Calculated properties

Q: What does r2SCAN give for NiRu$_5$Ga$_6$ in Immm?
A: The mean interband ε″ (800–2500 nm) is 20.

Task: estimate the r2SCAN result for ZrV$_2$B$_2$ in I4/mmm.
Answer: mean interband ε″ (800–2500 nm) 29

Q: What does r2SCAN give for Sc$_4$WRu$_5$ in P4/mmm?
A: The mean interband ε″ (800–2500 nm) is 29.

Q: What does r2SCAN give for Zr$_3$Ag$_2$In$_4$ in C2/m?
A: The mean interband ε″ (800–2500 nm) is 28.

Task: estimate the r2SCAN result for Pt$_4$Au$_2$Si$_7$ in C2/m.
Answer: mean interband ε″ (800–2500 nm) 28

Task: estimate the r2SCAN result for Sr2PdZn4Si3 in P-4m2.
Answer: mean interband ε″ (800–2500 nm) 19

Task: estimate the r2SCAN result for La2Pd6As in R-3m.
Answer: mean interband ε″ (800–2500 nm) 23

Task: estimate the r2SCAN+rVV10 result for Y$_8$MgS$_4$ in I4/m.
Answer: mean interband ε″ (800–2500 nm) 27